Compound & Space group & Case & Functional & Remark & Energy of formation [eV] \\
\hline
La4SnPTe2 & #10 & Sn(La) (q = 0) defect (next to 1 P, 2 Sn and 3 Te), 32-atom cell, from the pure elements & r2SCAN+SOC & doubtful: it includes the strain energy of another functional's geometry & 2.97 \\
PbGe2Br6 & #166 & v(Ge) (q = 0) defect, 36-atom cell, from the pure elements & rVV10 & - & 2.82 \\
Y8C3NS4 & #166 & Y(i) (q = 0) defect, 32-atom cell, from the pure elements & SevenNet-l3i5 (machine-learned potential) & - & 5.46 \\
In2Ga5As6Sb & Imm2 & neutral As vacancy (site 6 of 6), 28-atom cell, from the pure elements & DFT (LDA) & doubtful: it includes the strain energy of another functional's geometry & 2.83 \\
Cs2SeCl6 & #225 & Cs(i) (q = 0) defect, 36-atom cell, from the pure elements & DFT (PBEsol) & - & -0.52 \\
FrRb2Ag3Sb2 & #166 & Ar(i) (q = 0) defect, 32-atom cell, from the pure elements & DFT (PBEsol) & - & 2.02 \\
Sc3Hf3MnBi2 & #189 & v(Hf) (q = 0) defect, 27-atom cell, from the pure elements & PET-OMat-S (machine-learned potential) & - & 1.96 \\
rhombohedral UCaO4 & - & v(Ca) (q = 0) defect, 24-atom cell, from the pure elements & SevenNet-l3i5 (machine-learned potential) & - & 9.18 \\
SrRuGe3 & P63/mmc & neutral Ge interstitial, 30-atom cell, from the pure elements & DFT (r2SCAN) & - & 3.20 \\
MgLaPt & #157 & C(i) (q = 0) defect, 27-atom cell, from the pure elements & PET-OMAD-S (machine-learned potential) & - & 1.26 \\
K2Li2HfSe4 & #12 & v(K) (q = 0) defect, 27-atom cell, from the pure elements & hybrid DFT (HSE06) & doubtful: it includes the strain energy of another functional's geometry & 3.34 \\
hilgardite-1A (Ca2H2B5O10Cl) & - & v(O) (q = 0) defect (site 2 of 10), 40-atom cell, from the pure elements & DFT (r2SCAN) & - & 6.35 \\
Hf2TaSe4Te2 & #156 & v(Ta) (q = 0) defect, 36-atom cell, from the pure elements & optB88-vdW & doubtful: it includes the strain energy of another functional's geometry & 1.72 \\
Ba3Ti2S7 & #139 & v(Ti) (q = 0) defect, 24-atom cell, from the pure elements & vdW-DF3-opt2 & doubtful: it includes the strain energy of another functional's geometry & 7.25 \\
PtCuZn3Sn2 & #194 & v(Sn) (q = 0) defect, 42-atom cell, from the pure elements & DFT (PBEsol) & - & 1.29 \\
In2Ga5As2Sb5 & #44 & As(Sb) (q = 0) defect (next to 4 Ga), 28-atom cell, from the pure elements & vdW-DF-cx & doubtful: it includes the strain energy of another functional's geometry & -0.20 \\
SnGe3Si & Imm2 & neutral Si vacancy (site 1 of 2), 30-atom cell, from the pure elements & MACE-MPA-0 (machine-learned potential) & - & 2.14 \\
InAl5PAs5 & #156 & v(In) (q = 0) defect, 48-atom cell, from the pure elements & r2SCAN+D3(BJ) & doubtful & 3.15 \\
Ni3Cu3Al2 & #160 & Al(Cu) (q = 0) defect (next to 4 Al, 1 Cu and 3 Ni), 32-atom cell, from the pure elements & AM05 & doubtful: it includes the strain energy of another functional's geometry & -0.27 \\
Ta4CoP & #124 & H(i) (q = 0) defect, 24-atom cell, from the pure elements & DFT (PBEsol) & - & -0.12 \\
Cd4Zn2Se5Te & #8 & v(Cd) (q = 0) defect (site 4 of 4), 36-atom cell, from the pure elements & SevenNet-l3i5 (machine-learned potential) & - & 2.31 \\
Ti3Al & #194 & Al(Ti) (q = 0) defect, 24-atom cell, Al-rich & DFT (LDA) & doubtful: it includes the strain energy of another functional's geometry & -0.54 \\
InGa3AsSb3 & #25 & v(As) (q = 0) defect, 32-atom cell, from the pure elements & SevenNet-l3i5 (machine-learned potential) & - & 1.94 \\
SrAcFeO4 & I4mm & neutral H interstitial, 35-atom cell, from the pure elements & r2SCAN+rVV10 & doubtful: it includes the strain energy of another functional's geometry & 0.57 \\
LiMnPO5 & #2 & Mn(Li) (q = 0) defect, 32-atom cell, from the pure elements & DFT (PBEsol) & - & 2.01 \\
CaAu6Si2 & #123 & v(Si) (q = 0) defect, 36-atom cell, from the pure elements & hybrid DFT (HSE06) & doubtful: it includes the strain energy of another functional's geometry & 1.30 \\
Ba2CuGa3Al4 & P-4m2 & neutral Ga vacancy (5-fold site), 30-atom cell, from the pure elements & DFT (r2SCAN) & - & 1.74 \\
Ir2Co2PtAl5 & #12 & v(Al) (q = 0) defect (next to 6 Al, 3 Co, 3 Ir and 2 Pt), 30-atom cell, from the pure elements & DFT (PBEsol) & doubtful: it relaxed to a cell whose proportions differ from the given one's by over 8% & 2.74 \\
InAlAsSb & P3m1 & neutral In-on-As antisite (next to 1 Al and 3 In), 32-atom cell, from the pure elements & PET-MAD-S 1.6 (machine-learned potential) & - & 2.58 \\
HfS2 & #227 & v(S) (q = 0) defect, 24-atom cell, S-rich & hybrid DFT (HSE06) & doubtful: it includes the strain energy of another functional's geometry & 4.06 \\
ScCoBN & #129 & v(N) (q = 0) defect, 32-atom cell, from the pure elements & hybrid DFT (HSE06) & doubtful: it includes the strain energy of another functional's geometry & 3.24 \\
Rb2NaVF6 & #225 & Va(F) (q = 0) defect, 30-atom cell, from the pure elements & AM05 & doubtful: it includes the strain energy of another functional's geometry & 5.71 \\